- clean W(110), reaction MoO2Br2 → MoO2Br* + Br* at a full inhibitor layer of (dimethylamino)trimethylsilane (bound by SiMe3(NMe2) → SiC5H14N* + ½ H2; 2.0 per nm²), less one molecule per cell,, 1.48 nm² cell, gas at 10 Pa: transition-state theory on rev-vdW-DF2//r2SCAN+rVV10 (remark: not checked against measurements; with estimated vibrations) log10 of the net rate per site in s⁻¹ at 250 °C, ignoring competing reactions 4.0, log10 of the net rate per site in s⁻¹ at 400 °C, ignoring competing reactions 3.5, log10 of the net rate per site in s⁻¹ at 550 °C, ignoring competing reactions 3.1
- clean Ta(110), reaction Hf(NMe2)4 → C8H23HfN4* + H* (by C-H scission; Hf(NMe2)4 = tetrakis(dimethylamido)hafnium), 1.23 nm² cell: r2SCAN+rVV10 (remark: not checked against measurements) energy change from isolated reactants to adsorbed products, surface annealed -5.09 eV